Computed values

[PET-OMat-S (machine-learned potential)] MnPtGe (P6_3/mmc): mean atomic volume = 15.4 Å^3/atom
[GGA-PBE] ordered Mg0.5Cd0.5S (P3m1), +0.5% uniaxial strain along [1-100]: mean atomic volume = 24.6 Å^3/atom